Yb2PdPt5 (No. 139)
functional: PET-OMat-S (machine-learned potential)
transverse elastic wave velocity in the polycrystal: 1.994 km/s
Debye temperature derived from elastic moduli: 258.4 K